Calculated properties

When HfO2: the (−111) surface of monoclinic HfO2 with 1 C, 1 O and 2 H added, structure 25d48f is calculated with DFT-r2SCAN, the energy from the start is -1.59 eV.